Calculated properties

At the ωB97M-V//ωB97X-D3(BJ) level, gaseous IrMeCl3 (name: trichloro(methyl)iridium) shows an Ir 5d AO contribution to the ionized MO (vertical ionization) of 58 %, a Cl 3p AO contribution to the ionized MO (vertical ionization) of 39 % and a root-mean-square (RMS) radius of the orbital from which the electron is removed in vertical ionization of 1.8 angstrom. According to ωB97M-V//ωB97X-D3(BJ), gaseous Ir(hfac) (name: (hexafluoroacetylacetonato)iridium) has an Ir 5d AO contribution to the ionized MO (vertical ionization) of 77 %, an Ir 6s AO contribution to the ionized MO (vertical ionization) of 20 % and a root-mean-square (RMS) radius of the orbital from which the electron is removed in vertical ionization of 1.2 angstrom. At the ωB97M-V//ωB97X-D3(BJ) level, gaseous IrI (name: iridium monoiodide) shows an Ir 5d AO contribution to the ionized MO (vertical ionization) of 83 %, an I 5p AO contribution to the ionized MO (vertical ionization) of 16 % and a root-mean-square (RMS) radius of the orbital from which the electron is removed in vertical ionization of 1.5 angstrom. At the ωB97M-V//ωB97X-D3(BJ) level, gaseous IrO (name: iridium monoxide) (remark: a ground state's spin is unsure) shows an Ir 5d AO contribution to the ionized MO (vertical ionization) of 100 % and a root-mean-square (RMS) radius of the orbital from which the electron is removed in vertical ionization of 1.0 angstrom. According to ωB97M-V//ωB97X-D3(BJ), gaseous IrBr(CO)3 (name: bromotricarbonyliridium) has an Ir 5d AO contribution to the ionized MO (vertical ionization) of 80 %, an Ir 6s AO contribution to the ionized MO (vertical ionization) of 17 % and a root-mean-square (RMS) radius of the orbital from which the electron is removed in vertical ionization of 1.2 angstrom. At the ωB97M-V//ωB97X-D3(BJ) level, gaseous Ir(acac)(cod) (name: (acetylacetonato)(1,5-cyclooctadiene)iridium) shows an Ir 5d AO contribution to the ionized MO (vertical ionization) of 82 %, an Ir 6s AO contribution to the ionized MO (vertical ionization) of 8 % and a root-mean-square (RMS) radius of the orbital from which the electron is removed in vertical ionization of 1.3 angstrom. At the ωB97M-V//ωB97X-D3(BJ) level, gaseous Ir(O2CH) (name: (formato)iridium) (remark: a ground state's spin is unsure) shows an Ir 5d AO contribution to the ionized MO (vertical ionization) of 76 %, an Ir 6s AO contribution to the ionized MO (vertical ionization) of 21 % and a root-mean-square (RMS) radius of the orbital from which the electron is removed in vertical ionization of 1.3 angstrom. At the ωB97M-V//ωB97X-D3(BJ) level, gaseous IrF2(NH2) (name: amidodifluoroiridium) shows an Ir 5d AO contribution to the ionized MO (vertical ionization) of 80 %, a F 2p AO contribution to the ionized MO (vertical ionization) of 19 % and a root-mean-square (RMS) radius of the orbital from which the electron is removed in vertical ionization of 1.2 angstrom. According to ωB97M-V//ωB97X-D3(BJ), gaseous IrH(PF3)4 (name: hydridotetrakis(trifluorophosphine)iridium) has an Ir 5d AO contribution to the ionized MO (vertical ionization) of 42 %, a P 3p AO contribution to the ionized MO (vertical ionization) of 23 %, a P 3s AO contribution to the ionized MO (vertical ionization) of 14 %, a F 2p AO contribution to the ionized MO (vertical ionization) of 12 %, a contribution from outside the free atoms' occupied shells to the orbital emptied by vertical ionisation of 7 % and a root-mean-square (RMS) radius of the orbital from which the electron is removed in vertical ionization of 1.9 angstrom. At the ωB97M-V//ωB97X-D3(BJ) level, gaseous IrCp(NH3) (name: ammine(cyclopentadienyl)iridium) shows an Ir 5d AO contribution to the ionized MO (vertical ionization) of 51 %, a C 2p AO contribution to the ionized MO (vertical ionization) of 43 %, a contribution from outside the free atoms' occupied shells to the orbital emptied by vertical ionisation of 5 % and a root-mean-square (RMS) radius of the orbital from which the electron is removed in vertical ionization of 1.8 angstrom. At the ωB97M-V//ωB97X-D3(BJ) level, gaseous IrO2F (name: fluorodioxoiridium) shows an Ir 5d AO contribution to the ionized MO (vertical ionization) of 55 %, an O 2p AO contribution to the ionized MO (vertical ionization) of 30 %, a F 2p AO contribution to the ionized MO (vertical ionization) of 14 % and a root-mean-square (RMS) radius of the orbital from which the electron is removed in vertical ionization of 1.4 angstrom.